Simulation summary

formula, symmetry, case, experiment, theory, bulk elastic modulus [GPa]
Cd4Te3Se, R3m, -, -, PET-OMat-S (machine-learned potential), 38
cesium hexabromostannate(IV), Fm-3m, same cell size and shape as Cs2SnI6, -, DFT (PBEsol), 2
Al2PAs, Cm, -, -, PET-OMat-S (machine-learned potential), 74
InScN2, R-3m, -, -, SevenNet-l3i5 (machine-learned potential), 180
Ti, Fm-3m, -, "Ti (hcp, P63/mmc): bulk modulus = 108 GPa", DFT (PBEsol), 115
Ga7P5As2, R3m, -, -, DFT (PBE), 72
Y2ScGaN4, P2/m, -, -, DFT (PBEsol), 178
NbTaZr2N4, P-6m2, -, -, PET-OMat-S (machine-learned potential), 281
Al2Pt2Co, Imm2, -, -, MACE-MPA-0 (machine-learned potential), 179
zinc-blende SiGe, -, P = 4 GPa, -, vdW-DF-C09, 96
elemental rhodium, -, -, "bulk modulus = 276 GPa (fcc, 298 K, annealed)", DFT (PBEsol), 299
SiSn, Fm-3m, -, -, PET-OMAD-S (machine-learned potential), 73